crystal; space group; method; result
NaCaHO; P4/nmm; DFT-HSE06; calculated min. direct gap 5.37 eV
orthorhombic perovskite LaInO₃; -; DFT-HSE06; "calculated min. direct gap 4.34 eV; calculated energy gap including spin-orbit interaction 4.34 eV; mass per unit volume 7.16 g/cm^3; ΔE vs. competing phases -15 meV atom⁻¹"